Formula; System; Method; Remark; Result
reaction Ti(CH3)2Cp2* + H* → Ti(CH3)Cp2* + CH4* on Si/Ti-terminated Ti5Si3(0001); -; harmonic transition-state theory on rev-vdW-DF2; "this method missed its lab check on barriers; the program warned about an electronic state; an adsorbate's ring lies on the surface, and has nearly left its metal"; log10 of the backward rate constant in site⁻¹ s⁻¹ at 300 °C and unit coverages -19.8
reactant complex of the gas-phase protolysis Pt(CH3)(cod)Cl + HCl → Pt(cod)Cl2 + CH4; "singlet; cod: 1,5-cyclooctadiene"; r²SCAN-D4//ωB97X-D3(BJ); not checked against measurements; H_rel (298 K, separated reactants as zero) -31.6 kJ/mol
gallium phosphide; tellurium substitutional on phosphorus paired with a silicon substitutional on gallium, 0 charge state, C_3v configuration; PBEsol at r²SCAN's lattice; -; average distance between the defect Si and its 3 neighbouring P atoms in a supercell of 64 lattice sites sampled at a single k-point 2.311 angstrom
adsorbate-free Mo(110); "Cl atom (bonded to 3 Mo of the surface; one of 3 alike) of reacted SiMeCl3 (split into CH3Si (on Mo) and 3 × Cl (on Mo)), 0.89 nm⁻² coverage"; PBEsol ΔSCF on r²SCAN+rVV10 geometries; "its lab check passed, but had no case like this; other products may be lower"; EB(Cl 2p3/2) (EF = 0, calibrated to one experimental line) 199.54 eV